Simulation summary

ScPtSi (P-6m2) was studied in DFT-r2SCAN, where its states at the Fermi level per eV per atom of its element (Sc 3d) equals 0.50, its states at the Fermi level per eV per atom of its element (Pt 5d) equals 0.14 and its states at the Fermi level per eV per atom of its element (Si 3p) equals 0.20.

Within DFT-r2SCAN, Mn₂Pd₃In (Cmmm) is found to have a volume of 15.7 Å³ per atom.

Ca₃Ag₂Au₄ (C2/m) was studied in DFT-r2SCAN, where its interband ε2 (3 eV) equals 5.4 and its interband ε2 (5 eV) equals 4.5.

Within DFT-r2SCAN, YPd4Sn3 (Pm) is found to have a formation energy of -0.66 eV per atom.

Within DFT-r2SCAN, La₃Ni₂Zn₂Si₄ (Immm) is found to have a mean Bader charge (La) of 1.46 e, a mean Bader charge (Ni) of -0.52 e, a mean Bader charge (Zn) of -0.40 e and a mean Bader charge (Si) of -0.63 e.

C₈H₂O₃Cl₂ (C2/c) was studied in r2SCAN+rVV10, where its electrons per atom (filled shells, C 2p) equals 2.5, its band centre from the valence band top (filled shells, C 2p) equals -5.22 eV, its electrons per atom (filled shells, H 1s) equals 0.7, its band centre from the valence band top (filled shells, H 1s) equals -5.78 eV, its electrons per atom (filled shells, O 2p) equals 4.5 and its band centre from the valence band top (filled shells, O 2p) equals -3.89 eV.

SrGa₂Si₂O₈ (P2₁/c) was studied in DFT-r2SCAN, where its nearest neighbours (Si–O) equals 1.61 Å, its nearest neighbours (Ga–O) equals 1.80 Å and its nearest neighbours (Sr–O) equals 2.57 Å.

Within DFT-r2SCAN, Ni3Pt3Sn2 (Pmmm) is found to have a nearest neighbours (Ni–Sn) of 2.69 Å, a nearest neighbours (Ni–Pt) of 2.70 Å and a nearest neighbours (Pt–Pt) of 2.74 Å.

Within r2SCAN+rVV10, the 99Ru Mössbauer spectrum of Ag₃RuI₂Cl₆ (C2/m) is found to have an isomer shift against Ru metal (Ru) of -0.41 mm/s, a quadrupole coupling (Ru) of -0.73 mm/s, a field gradient Vzz (Ru) of -9.41 ×10²¹ V/m² and a field gradient's asymmetry (Ru) of 0.07.

Within DFT-r2SCAN, Pd2Pt3 (I4/mmm) is found to have a mean Bader charge (Pd) of 0.14 e and a mean Bader charge (Pt) of -0.09 e.

Tl6PuO12 (R-3) was studied in DFT-r2SCAN, where its states at the Fermi level equals 0.085 per eV per atom.

Within DFT-r2SCAN, BaZn(CO₃)F₂ (P6₃/m) is found to have a bulk over shear modulus of 2.00, a longitudinal sound speed of 4.84 km/s, a transverse sound speed of 2.65 km/s, a mean sound speed of 2.96 km/s, a Debye temperature of 380 K and a minimum lattice thermal conductivity of 1.0 W/(m K).

YAu4Al2 (Pnma) was studied in DFT-r2SCAN, where its calculated band gap equals 0.00 eV.

Within DFT-r2SCAN, SnGe₄O₉ (C2) is found to have a field gradient Vzz (Sn) of -16.2 ×10²¹ V/m² and a field gradient's asymmetry (Sn) of 0.38.

BaCaSb (P4/nmm) was studied in DFT-HSE06, where its calculated band gap equals 0.00 eV.

Sr2Ag4InSn3 (P-4m2) was studied in DFT-r2SCAN, where its nearest neighbours (Ag–Sn) equals 2.71 Å, its nearest neighbours (Ag–In) equals 2.84 Å and its nearest neighbours (Sr–Sn) equals 3.53 Å.